Computed values

Crystal; Symmetry; System; Method; Remark; Result
amorphous In-Ga-Zn oxide (In:Ga:Zn = 2:1:3); -; Zn atom (bonded to 4 O at 1.91 to 2.08 Å), defect-free, quenched sample 6; r2SCAN meta-GGA; "such values missed their lab check; a learned potential made the glass"; "QCC C_Q for Zn-67 -12.6 MHz; EFG asymmetry parameter η 0.71"
rutile SnO2; P42/mnm; C on O's site, net spin 0 μB at charge +4 and 1 μB at charge +3, in a metastable form at charge +3; DD-r²SCAN; "it has rearranged away from the named sites; one charge is never the lowest (negative U); the same atoms are lower as another defect; an unsure charge correction"; "trap level Et − Ev (+4/+3) 2.97 eV; trap depth Ec − Et (+4/+3) 1.02 eV"
amorphous indium gallium oxide with an atomic In:Ga ratio of 3:1; -; "O atom (bonded to 3 In; 2.57 Å from the defect) at an O vacancy holding two H (charge +2; as one H on metal and a hydroxyl; the missing O was bonded to 2 In and 2 Ga; nearest metals Ga at 1.8 Å, In at 2.4 Å, Ga at 2.4 Å, In at 2.4 Å and Ga at 3.4 Å)"; HSE06 on r²SCAN geometries; "such values missed their lab check; a learned potential made the glass"; ¹⁷O quadrupolar coupling constant C_Q 4.84 MHz
Si vacancy near the interface of a SiO2 layer on 4H-SiC(11-20); -; site bonded to 3 C + 1 O, 4H-SiC region, 0.7 Å from interface 1; r2SCAN meta-GGA; "one site in one model; a metastable level in HSE06; the defect moves or rebonds away from this site; includes a wider rearrangement of the stack; its rebonding leaves an atom further out short of a bond; the same calculation in HSE06 missed its lab check"; "(0/-1) charge transition level above the VBM of 4H-SiC 2.33 eV; (-1/-2) charge transition level above the VBM of 4H-SiC 2.53 eV"
the aqueous cleavage of the Ge-O bond of Ge(OH)F2-OSiH3 (a cluster model of SiGe's oxide) by HF2⁻; -; 3 further explicit waters, etchant at 1 mol/L, associative path; r²SCAN-D4/SMD//B3LYP-D4; this method missed its lab check; "effective activation Gibbs energy at 25 °C (maximum rise above the lowest preceding minimum, reactants and off-path minima included) 46.8 kJ mol⁻¹; common logarithm of the transition-state theory (TST) rate per bond per second in 1 molar etchant at 25 °C 4.6"
monoclinic HfO2; -; nearest-neighbor La_Hf–Sc_Hf pair, -1 charge state, S = 1/2, symmetry close to C1; r²SCAN on HSE06 geometries; this charge is never the stable one; "N↑ − N↓ summed over all Hf atoms -0.02 electrons; N↑ − N↓ summed over all La atoms 0.03 electrons; N↑ − N↓ summed over all O atoms 1.00 electrons; N↑ − N↓ summed over all Sc atoms -0.01 electrons"
rutile TiO2; P42/mnm; Ga on Ti's site next to interstitial H, charge -1, spin 1/2, about C1 symmetry, nucleus: O with 3 Ti at 1.88 to 2.04 Å, 2.04 Å from the atom with the most spin; r²SCAN on HSE06 geometries; -; "eQV_zz/h at the ¹⁷O nucleus 1.27 MHz; spin-up minus spin-down electron count in the atom's Voronoi cell 0.010 electrons"
GaN; -; nearest-neighbor Mn_Ga–F_i pair, charge -1, spin 2, about Cs symmetry, nucleus: Ga with 4 N at 1.89 to 1.96 Å, 3.22 Å from the atom with the most spin, mean of 2 alike; HSE06 hybrid DFT; -; "⁶⁹Ga quadrupole coupling constant -13.5 MHz; EFG asymmetry parameter η 0.46; spin-up minus spin-down electron count in the atom's Voronoi cell 0.007 electrons; Ns↑ − Ns↓ in the atom's PAW sphere 0.002 electrons; p contribution to the site's PAW-sphere spin magnetisation 0.003 electrons; d-orbital spin population in the atom's PAW sphere 0.002 electrons"
cubic In2O3; -; nearest-neighbor Mg_In–Mo_In pair, charge +1, spin 1/2, on the In site with 6 O at a mean 2.18 Å and the In site with 6 O at a mean 2.19 Å, about C1 symmetry, nucleus: In with 6 O at 2.12 to 2.29 Å, 3.34 Å from the atom with the most spin; DD-PBE0 on HSE06 geometries; the sign means little, as η is near 1; ¹¹⁵In nuclear quadrupole coupling constant -115 MHz
amorphous indium gallium oxide with an atomic In:Ga ratio of 1:5; -; "Ga atom (neighbours O at 1.78, 1.84, 1.88 and 1.95 Å; nearest metal Ga at 2.76 Å; 2.45 Å from the defect) at an O vacancy (charge +2; the missing O was bonded to 1 In and 2 Ga; nearest metals Ga at 2.1 Å, Ga at 2.4 Å, In at 2.5 Å, Ga at 3.6 Å and Ga at 3.6 Å)"; LAK ΔSCF on r²SCAN geometries; "not checked against measurements; a learned potential made the glass; includes a lasting rearrangement of the glass; without the cell's charged background, about 0.2 eV higher per unit of positive charge"; Ga 2p binding energy relative to the average for gallium in the defect-free film 0.60 eV
OH-terminated α-cristobalite SiO2(101), 4.9 single SiOH/nm²; -; "reaction O-Ni(EtCp)* + H2O → O-Ni(OH)* + EtCpH (co-reactant's ligand exchange; following O-H* + Ni(EtCp)2 → O-Ni(EtCp)* + EtCpH; the grafted Ni is bonded to one O and one OH of the surface), slab model with a 1.63 nm² lateral cell"; rev-vdW-DF2//r²SCAN+rVV10; not checked against measurements; "E_ads of the unreacted molecule (negative = bound) -0.75 eV; reaction energy ΔE, separated reactants → separated products 1.03 eV; energy change from separated reactants to products still adsorbed on the surface 0.29 eV; desorption energy of the gaseous product 0.74 eV"
AlN; -; nearest-neighbor Sc_Al–H_i pair, overall spin moment 0 μB when the defect charge is +1, 1 μB when it is 0, metastable arrangement when it is 0; HISS; "one charge is never the lowest (negative U); such values missed their lab check"; free-to-bound emission linewidth at 0 K (hole capture in charge state 0) 0.66 eV
gas-phase CoCl2 + SiF2 → Co(SiClF2)Cl insertion intermediate; -; quartet, with both the old and the new bonds; PBE0-D3(BJ)//ωB97X-D3(BJ); not checked against measurements; enthalpy at 298 K with respect to the infinitely separated reactants -99.4 kJ mol⁻¹
HfZrO4; Pc; F on O's site next to N on O's site, polar orthorhombic phase, Hf and Zr in alternate (001) planes, charge +1, spin 1/2, on the O site with 1 Hf and 2 Zr at a mean 2.11 Å and the O site with 2 Hf and 1 Zr at a mean 2.11 Å, about C1 symmetry; HSE06 hybrid DFT; this charge is never the stable one; "N↑ − N↓ summed over all F atoms 0.00 electrons; N↑ − N↓ summed over all Hf atoms -0.01 electrons; N↑ − N↓ summed over all N atoms 0.84 electrons; N↑ − N↓ summed over all O atoms 0.17 electrons; N↑ − N↓ summed over all Zr atoms -0.01 electrons"
wurtzite Al0.67Sc0.33N(0001) thin-film capacitor with its top and bottom Mo(110) electrodes shorted together; -; 8 cation planes thick, ordered alloy with zigzag chains of the rarer cation, bcc Mo strained to fit the film, single domain, with Y in place of all the outermost cations at its top interface, polarized toward the top interface, at the interface that the polarization points away from; r²SCAN+rVV10; "not checked against measurements; an interface reacted"; "out-of-plane separation Δz between the film's outermost cations and the electrode's terminating plane 2.55 Å; rumpling of the electrode's first atomic plane 0.31 Å; Bader charge per unit area of the electrode half nearer the interface 3.43 e/nm²; average atoms-in-molecules (AIM) charge q(N) of the film's outermost nitrogen -2.01 e; height of the film's outermost N atom relative to its last cation plane 0.87 Å"
RuSi; Pm-3m; Fe impurity, rich limits from the elemental reference phases or the onset of spontaneous vacancy formation, neglecting secondary compound phases; optB86b-vdW on r²SCAN geometries; "the same calculation in r2SCAN missed its lab check; this route is in doubt"; "equilibrium activation energy for diffusion by the Ru vacancy mechanism, relative to its most stable site (Ru-rich limit) 4.89 eV; equilibrium activation energy Q for diffusion via Ru vacancies in the Si-rich limit, measured from its lowest-energy site 4.29 eV"